{"formula": "Dy2O2S", "sg": "#164", "xc": "DFT (r2SCAN)", "electronic permittivity by r2SCAN": 4.78}
{"formula": "LaZnSbO", "sg": "#129", "xc": "DFT (r2SCAN)", "electronic permittivity by r2SCAN": 10.33}
{"formula": "InGaS3", "sg": "#36", "xc": "DFT (r2SCAN)", "electronic permittivity by r2SCAN": 5.94}
{"formula": "AgZn2GaSe4", "sg": "I-42m", "xc": "DFT (r2SCAN)", "electronic permittivity by r2SCAN": 7.07}
{"formula": "Zn2GeSe4", "sg": "#121", "xc": "DFT (r2SCAN)", "electronic permittivity by r2SCAN": 6.81}
{"formula": "Lu2WO6", "sg": "#13", "xc": "DFT (r2SCAN)", "electronic permittivity by r2SCAN": 4.66}
{"formula": "TmCuO2", "sg": "R-3m", "xc": "DFT (r2SCAN)", "electronic permittivity by r2SCAN": 4.68}
{"formula": "Li4ZnTeO6", "sg": "C2", "xc": "DFT (r2SCAN)", "electronic permittivity by r2SCAN": 3.32}